Co2RhGa3 (P4/mmm) was studied in DFT-r2SCAN, where its absorption cross section per unit volume of a small sphere in water from 400 to 700 nm equals 17 μm²/μm³ and its absorption cross section per unit volume of a small sphere in water from 700 to 1350 nm equals 6.5 μm²/μm³. Ta2Ni2Ru (P4/mbm, no. 127) was studied in DFT-r2SCAN, where its absorption cross section per unit volume of a small sphere in water from 400 to 700 nm equals 8.3 μm²/μm³ and its absorption cross section per unit volume of a small sphere in water from 700 to 1350 nm equals 4.7 μm²/μm³. Ni3Ge (I4/mmm, no. 139) was studied in DFT-r2SCAN, where its absorption cross section per unit volume of a small sphere in water from 400 to 700 nm equals 23 μm²/μm³ and its absorption cross section per unit volume of a small sphere in water from 700 to 1350 nm equals 4.4 μm²/μm³. Y3Pd2Ag (Cmmm) was studied in DFT-r2SCAN, where its absorption cross section per unit volume of a small sphere in water from 400 to 700 nm equals 33 μm²/μm³ and its absorption cross section per unit volume of a small sphere in water from 700 to 1350 nm equals 9.0 μm²/μm³. Within DFT-r2SCAN, Zr4C2SbP (P-6m2) is found to have an absorption cross section per unit volume of a small sphere in water from 400 to 700 nm of 17 μm²/μm³ and an absorption cross section per unit volume of a small sphere in water from 700 to 1350 nm of 4.7 μm²/μm³. Within DFT-r2SCAN, SrCa8Pd6 (R-3, no. 148) is found to have an absorption cross section per unit volume of a small sphere in water from 400 to 700 nm of 36 μm²/μm³ and an absorption cross section per unit volume of a small sphere in water from 700 to 1350 nm of 5.8 μm²/μm³. LaYGa6 (P-6m2, no. 187) was studied in DFT-r2SCAN, where its absorption cross section per unit volume of a small sphere in water from 400 to 700 nm equals 12 μm²/μm³ and its absorption cross section per unit volume of a small sphere in water from 700 to 1350 nm equals 2.8 μm²/μm³. Ca2Pt4AuGe3 (P-4m2) was studied in DFT-r2SCAN, where its absorption cross section per unit volume of a small sphere in water from 400 to 700 nm equals 24 μm²/μm³ and its absorption cross section per unit volume of a small sphere in water from 700 to 1350 nm equals 6.1 μm²/μm³. La2Cu6P3 (P-62m) was studied in DFT-r2SCAN, where its absorption cross section per unit volume of a small sphere in water from 400 to 700 nm equals 14 μm²/μm³ and its absorption cross section per unit volume of a small sphere in water from 700 to 1350 nm equals 7.7 μm²/μm³. Within DFT-r2SCAN, Y3MgPd4 (P4/mmm, no. 123) is found to have an absorption cross section per unit volume of a small sphere in water from 400 to 700 nm of 35 μm²/μm³ and an absorption cross section per unit volume of a small sphere in water from 700 to 1350 nm of 4.2 μm²/μm³. NaPtPb2 (Cmcm, no. 63) was studied in DFT-r2SCAN, where its absorption cross section per unit volume of a small sphere in water from 400 to 700 nm equals 20 μm²/μm³ and its absorption cross section per unit volume of a small sphere in water from 700 to 1350 nm equals 6.1 μm²/μm³. Pd3PtGe4 (Pm, no. 6) was studied in DFT-r2SCAN, where its absorption cross section per unit volume of a small sphere in water from 400 to 700 nm equals 14 μm²/μm³ and its absorption cross section per unit volume of a small sphere in water from 700 to 1350 nm equals 5.7 μm²/μm³. CeZn (Pm-3m, no. 221) was studied in DFT-r2SCAN, where its absorption cross section per unit volume of a small sphere in water from 400 to 700 nm equals 19 μm²/μm³ and its absorption cross section per unit volume of a small sphere in water from 700 to 1350 nm equals 5.0 μm²/μm³. Within DFT-r2SCAN, Y5Ag2Si2 (Cmce, no. 64) is found to have an absorption cross section per unit volume of a small sphere in water from 400 to 700 nm of 21 μm²/μm³ and an absorption cross section per unit volume of a small sphere in water from 700 to 1350 nm of 7.8 μm²/μm³. Within DFT-r2SCAN, ErMnGe (Pnma, no. 62) is found to have an absorption cross section per unit volume of a small sphere in water from 400 to 700 nm of 15 μm²/μm³ and an absorption cross section per unit volume of a small sphere in water from 700 to 1350 nm of 5.3 μm²/μm³. Within DFT-r2SCAN, HfNi2Zn3 (P6/mmm, no. 191) is found to have an absorption cross section per unit volume of a small sphere in water from 400 to 700 nm of 17 μm²/μm³ and an absorption cross section per unit volume of a small sphere in water from 700 to 1350 nm of 5.2 μm²/μm³.